Simulation summary

gaseous GaMe2(OH2), name: aquadimethylgallium / ωB97M-V//ωB97X-D3(BJ) / Ga 4p share of the orbital emptied by vertical ionization: 42 % / Ga 4s share of the orbital emptied by vertical ionization: 23 % / C 2p share of the orbital emptied by vertical ionization: 16 % / H 1s share of the orbital emptied by vertical ionization: 6 % / share of the orbital emptied by vertical ionization that lies outside the free atoms' occupied shells: 8 % / root-mean-square radius of the orbital emptied by vertical ionization: 1.9 Å
gaseous GaMe(nPr), name: methyl(propyl)gallium / ωB97M-V//ωB97X-D3(BJ) / Ga 4p share of the orbital emptied by vertical ionization: 43 % / Ga 4s share of the orbital emptied by vertical ionization: 22 % / C 2p share of the orbital emptied by vertical ionization: 20 % / H 1s share of the orbital emptied by vertical ionization: 5 % / share of the orbital emptied by vertical ionization that lies outside the free atoms' occupied shells: 7 % / root-mean-square radius of the orbital emptied by vertical ionization: 1.9 Å